Simulation summary

[r²SCAN] MgCl2 (magnesium chloride), 2D form, biaxially strained in plane by -0.5% (remark: without LO-TO splitting): highest-frequency Γ mode without LO–TO splitting = 405 cm^-1